{"formula": "NaPdIO₆", "sg": "P312, No. 149", "xc": "r2SCAN meta-GGA", "I–O nearest-neighbor distance [Å]": 1.90, "Pd–O nearest-neighbor distance [Å]": 2.00, "Na–O nearest-neighbor distance [Å]": 2.41}
{"formula": "La₂Pt₃AlSn₄", "sg": "P-4m2, No. 115", "xc": "r2SCAN meta-GGA", "Pt–Sn nearest-neighbor distance [Å]": 2.62, "Al–Sn nearest-neighbor distance [Å]": 2.74, "La–Sn nearest-neighbor distance [Å]": 3.42}
{"formula": "Ba₂MgAu", "sg": "P4/mmm, No. 123", "xc": "r2SCAN meta-GGA", "Ba–Au nearest-neighbor distance [Å]": 3.45, "Ba–Mg nearest-neighbor distance [Å]": 3.81}
{"formula": "Ti₅Sb₃Se", "sg": "P6₃/mcm, No. 193", "xc": "r2SCAN meta-GGA", "Ti–Se nearest-neighbor distance [Å]": 2.56, "Ti–Sb nearest-neighbor distance [Å]": 2.77}